Simulation summary

Within PBEsol, tetragonal LaScCuSi2 (I-4m2) is found to have a ρλ figure of merit for basal-plane transport of 28.95 10⁻¹⁶ Ω m², an out-of-plane (c-axis) ρλ product of 14.26 10⁻¹⁶ Ω m², a Poisson's ratio νH in the Hill approximation of 0.268, a vL (polycrystal) of 5.550 km s⁻¹, a transverse elastic wave velocity in the polycrystal of 3.124 km s⁻¹ and a Debye temperature (elastic) of 385.9 K.
Within PET-OMAD-S (machine-learned potential), YAgSeS (P3m1) (1 + 1 superlattice) is found to have a Hill-averaged shear modulus GH of 16.94 GPa, a VRH-averaged elastic modulus E of 46.61 GPa, an elastic modulus C11 of 100.5 GPa, an elastic modulus C12 of 42.05 GPa, an elastic modulus C13 of 45.41 GPa and an elastic modulus C33 of 94.51 GPa.
Within HSE06, ScCuSSe (P3m1) is found to have a calculated minimum direct energy gap of 2.355 eV and a hole conductivity effective mass (directional harmonic mean) of 0.619 m₀.
Within LDA (VWN), cubic TaMnIrAl (F-43m) (+1.5% uniaxial strain along [111]) is found to have a calculated band gap Eg of 0.00 eV.
tetragonal MgHf2Au3 (P4/mmm) was studied in HSE06 (remark: without LO-TO splitting), where its maximum zone-center phonon frequency (no LO-TO splitting) equals 227 cm-1.
Within r2SCAN, tetragonal Ca2Pd (I4/mmm) is found to have a formation energy per atom of -0.48 eV per atom.
Y2RuCoZn (Imm2) was studied in PET-OMat-S (machine-learned potential), where its lowest optical phonon frequency at Γ (imaginary shown as negative) equals 99.87 cm-1.
trigonal ZrVN (P3m1) was studied in PBEsol, where its formation energy per atom equals -1.05 eV per atom.
orthorhombic CaMgAu2Zn (F222) was studied in BEEF-vdW, where its average volume per atom equals 22.2 Å^3/atom.
cubic MgHfPtZn (F-43m) (+1.5% biaxial strain in the (001) plane) was studied in HSE06, where its average DOS within approximately ±0.2 eV of the Fermi level equals 0.362 states/eV per atom, its average vF equals 5.029 10⁵ m/s, its energy relative to the unstrained structure equals 2.919 meV/atom and its mean in-plane stress σ∥ (positive = tensile) equals 1.875 GPa.
Within rVV10, tetragonal Nb5Ru (P4/mmm) (+0.8% uniaxial strain along [100]) is found to have an average volume per atom of 17.8 Å^3/atom.
trigonal In5AlAs2Sb4 (P3m1) was studied in SCAN+rVV10, where its average volume per atom equals 31.3 Å^3/atom.
hexagonal HfPtAl (P63/mmc) was studied in MS0, where its formation energy per atom equals -1.03 eV per atom.
Within r2SCAN, Sr2MoWO8 (I-4) is found to have a density of 5.483 g/cm³, a nearest-neighbor distance averaged over all atoms of 1.919 Å, an a-axis length of 5.433 Å, a c of 11.96 Å, a mean nearest-neighbour (NN) distance of tungsten for a coordination number of 4 of 1.795 Å and a mean nearest-neighbour (NN) distance of molybdenum for a coordination number of 4 of 1.778 Å.
α-WO3 (P4/nmm) (+1.5% shear strain between [001] and [110]) was studied in HSE06, where its nearest-neighbor distance averaged over all atoms equals 1.807 Å, its minimum first-shell coordination distance d_min of O equals 1.725 Å and its longest O bond length in the first coordination shell equals 1.889 Å.
monoclinic InGaBAlP4 (Pm) (-3.6% uniaxial strain along [001]) was studied in MACE-MPA-0 (machine-learned potential), where its average volume per atom equals 19.5 Å^3/atom.